First-principles data

[r2SCAN] Cs2PbSi (space group I-42d, No. 122): enthalpy of formation = -0.27 eV atom⁻¹
[r2SCAN] NiRh2Be6 (space group P-3m1, No. 164): enthalpy of formation = -0.44 eV atom⁻¹
[r2SCAN+U] FePt2ScO6 (space group Cccm, No. 66): enthalpy of formation = -1.72 eV atom⁻¹
[r2SCAN] Pd2Ga3Ge (space group P-4m2, No. 115): enthalpy of formation = -0.38 eV atom⁻¹
[r2SCAN] Ta2ReAu3 (space group P4/nmm, No. 129): enthalpy of formation = -0.13 eV atom⁻¹
[r2SCAN+rVV10] KPOF5 (space group P-1): enthalpy of formation = -2.71 eV atom⁻¹
[r2SCAN+rVV10] Sc2GeSe4 (space group R-3m, No. 166): enthalpy of formation = -1.39 eV atom⁻¹
[r2SCANh] Cd2Sn2GeTe3SeS (space group P3m1, No. 156): enthalpy of formation = -0.40 eV atom⁻¹
[r2SCAN] HfTaWB2 (space group P42/mnm, No. 136): enthalpy of formation = -0.70 eV atom⁻¹
[r2SCAN] LuBi3O6 (space group P1, No. 1): enthalpy of formation = -1.86 eV atom⁻¹
[HSE06] MgIn2SnO6 (space group R3, No. 146): enthalpy of formation = -1.86 eV atom⁻¹
[r2SCAN] CuCd2GaS4 (space group Cm, No. 8): enthalpy of formation = -0.69 eV atom⁻¹
[r2SCAN] Zr4C3Br2 (space group P-3m1): enthalpy of formation = -1.24 eV atom⁻¹
[HSE06] CuCdAlS3 (space group Cm): enthalpy of formation = -0.89 eV atom⁻¹
[r2SCAN+rVV10] K4Ba3Bi7O21 (space group R3, No. 146): enthalpy of formation = -1.68 eV atom⁻¹
[r2SCAN] Ba3Pd2S (space group Cmmm, No. 65): enthalpy of formation = -1.15 eV atom⁻¹
[r2SCAN+U] Cs4Ni3O5(O2) (space group C2/m, No. 12): enthalpy of formation = -1.17 eV atom⁻¹
[rev-vdW-DF2] GeS (space group Cmcm, No. 63): enthalpy of formation = -0.30 eV atom⁻¹ [lab value: GeS (orthorhombic, Pnma): formation enthalpy -69 kJ/mol]
[r2SCAN+rVV10] AgCdBS3 (space group Cc): enthalpy of formation = -0.47 eV atom⁻¹
[r2SCAN+rVV10] (NO)(CO2)(BF4) (space group P21/m): enthalpy of formation = -1.84 eV atom⁻¹
[HSE06] Cu2Al2TeSe3 (space group C2): enthalpy of formation = -0.72 eV atom⁻¹
[r2SCAN] Li3CaPt2SnBi (space group P-4m2, No. 115): enthalpy of formation = -0.67 eV atom⁻¹
[r2SCAN] Ge5Te6 (space group Cc, No. 9): enthalpy of formation = 0.06 eV atom⁻¹
[r2SCAN] ScTe3 (space group P21/m, No. 11): enthalpy of formation = -0.79 eV atom⁻¹
[r2SCAN] V2CH (space group I41/amd, No. 141): enthalpy of formation = -0.47 eV atom⁻¹
[r2SCAN+rVV10] Bi2MoTe2 (space group R-3m): enthalpy of formation = -0.02 eV atom⁻¹
[r2SCAN] pyrite-type MgSe2: enthalpy of formation = -0.99 eV atom⁻¹
[r2SCANh] SrCaAuBi (space group P4/nmm, No. 129): enthalpy of formation = -0.97 eV atom⁻¹
[r2SCAN+rVV10] PdS2 (space group C2/c): enthalpy of formation = -0.32 eV atom⁻¹ [lab value: PdS2 (Pbca): formation enthalpy -19.4 kcal/mol (298 K)]
[r2SCAN] TiTa3N4 (space group Pm-3m, No. 221): enthalpy of formation = -1.24 eV atom⁻¹
[r2SCAN] YCo2Si2 (space group I4/mmm, No. 139): enthalpy of formation = -0.76 eV atom⁻¹
[r2SCAN+U] BaCu2O4 (space group Cmmm): enthalpy of formation = -1.43 eV atom⁻¹